Simulation summary

| Crystal | Symmetry | Case | Functional | Surface energy [J/m²] |
|---|---|---|---|---|
| ordered In₀.₇₅Ga₀.₂₅P | R3m, rhombohedral | (11-20) surface plane, 6.1 Å thick layer | PET-OMat-S (machine-learned potential) | 0.6 |